Simulation summary

PBEsol+DMFT gives Hf3VFe4 in P4/mmm, tetragonal a maximum long-time d-shell magnetic moment in the paramagnetic phase of 0.504 Bohr magnetons, a largest instantaneous d-shell magnetic moment of 1.890 Bohr magnetons and a quasiparticle mass enhancement 1/Z of 1.612.
PBEsol+DMFT gives K2PdHg2Cl8 in C2/m, monoclinic (-1.5% equibiaxial strain in (100)) a maximum long-time d-shell magnetic moment in the paramagnetic phase of 0.017 Bohr magnetons and a largest instantaneous d-shell magnetic moment of 0.807 Bohr magnetons.
PBEsol+DMFT predicts that ZnCoAl4O8 in F-43m, cubic has a maximum long-time d-shell magnetic moment in the paramagnetic phase of 2.867 Bohr magnetons and a largest instantaneous d-shell magnetic moment of 2.890 Bohr magnetons.
PBEsol+DMFT predicts that ScHf2Fe9 in R-3m, rhombohedral has a maximum long-time d-shell magnetic moment in the paramagnetic phase of 1.153 Bohr magnetons, a largest instantaneous d-shell magnetic moment of 2.070 Bohr magnetons and a quasiparticle mass enhancement 1/Z of 2.224.
PBEsol+DMFT gives Pt5NiPd4 in P4/mmm, tetragonal (lattice parameters set to Pt5NiCu4 values) a maximum long-time d-shell magnetic moment in the paramagnetic phase of 0.250 Bohr magnetons, a largest instantaneous d-shell magnetic moment of 1.056 Bohr magnetons and a quasiparticle mass enhancement 1/Z of 1.143.
PBEsol+DMFT predicts that LaRhNiSnSb in P4/nmm, tetragonal (-3% biaxial (100) strain at constant perpendicular cell length) has a maximum long-time d-shell magnetic moment in the paramagnetic phase of 0.133 Bohr magnetons, a largest instantaneous d-shell magnetic moment of 1.167 Bohr magnetons and a quasiparticle mass enhancement 1/Z of 1.127.
PBEsol+DMFT predicts that FeIr8 in I4/mmm, tetragonal has a maximum long-time d-shell magnetic moment in the paramagnetic phase of 1.012 Bohr magnetons, a largest instantaneous d-shell magnetic moment of 2.123 Bohr magnetons and a quasiparticle mass enhancement 1/Z of 1.318.
PBEsol+DMFT predicts that TiMnAg6 in P4/mmm, tetragonal (lattice parameters set to TiMnPd6 values) has a maximum long-time d-shell magnetic moment in the paramagnetic phase of 3.729 Bohr magnetons and a largest instantaneous d-shell magnetic moment of 3.794 Bohr magnetons.
PBEsol+DMFT predicts that CaCuO2 in P2_1/m, monoclinic (at 2 GPa) has a maximum long-time d-shell magnetic moment in the paramagnetic phase of 0.845 Bohr magnetons and a largest instantaneous d-shell magnetic moment of 0.937 Bohr magnetons.
PBEsol+DMFT gives MnPtNi2 in P4/mmm, tetragonal a maximum long-time d-shell magnetic moment in the paramagnetic phase of 3.571 Bohr magnetons and a largest instantaneous d-shell magnetic moment of 3.733 Bohr magnetons.
PBEsol+DMFT predicts that PtCoGeSi in P4mm, tetragonal has a maximum long-time d-shell magnetic moment in the paramagnetic phase of 0.338 Bohr magnetons, a largest instantaneous d-shell magnetic moment of 1.375 Bohr magnetons and a quasiparticle mass enhancement 1/Z of 1.458.
PBEsol+DMFT gives Mn3N in P6_322, hexagonal (-1.6% equibiaxial strain in (10-10)) a maximum long-time d-shell magnetic moment in the paramagnetic phase of 3.030 Bohr magnetons and a largest instantaneous d-shell magnetic moment of 3.350 Bohr magnetons.
PBEsol+DMFT predicts that MnFe3Co2Ni2 in Amm2, orthorhombic (at 15 GPa) has a maximum long-time d-shell magnetic moment in the paramagnetic phase of 1.372 Bohr magnetons, a largest instantaneous d-shell magnetic moment of 2.298 Bohr magnetons and a quasiparticle mass enhancement 1/Z of 2.521.
PBEsol+DMFT predicts that CaMg2Co in Cmcm, orthorhombic has a maximum long-time d-shell magnetic moment in the paramagnetic phase of 0.393 Bohr magnetons, a largest instantaneous d-shell magnetic moment of 1.284 Bohr magnetons and a quasiparticle mass enhancement 1/Z of 1.561.
PBEsol+DMFT gives PtNi in Pmmn, orthorhombic a maximum long-time d-shell magnetic moment in the paramagnetic phase of 0.347 Bohr magnetons, a largest instantaneous d-shell magnetic moment of 1.061 Bohr magnetons and a quasiparticle mass enhancement 1/Z of 1.712.
PBEsol+DMFT predicts that RuCo2GeSi2 in Amm2, orthorhombic (uniaxial strain ε = +1% along [001]) has a maximum long-time d-shell magnetic moment in the paramagnetic phase of 0.320 Bohr magnetons, a largest instantaneous d-shell magnetic moment of 1.398 Bohr magnetons and a quasiparticle mass enhancement 1/Z of 1.448.